- BiSn4Te3 (space group #139): r2SCAN+rVV10 bare conduction-electron plasma energy Ep 4.03 eV, lowest principal unscreened plasma frequency 3.25 eV, lowest plasmon excitation energy 5.56 eV, localized surface plasmon resonance quality factor −ε1/ε2 at 633 nm 0.68, solar absorptance at zero transmittance 27 %, luminous transmittance T_lum for a 10 nm thin film 12 %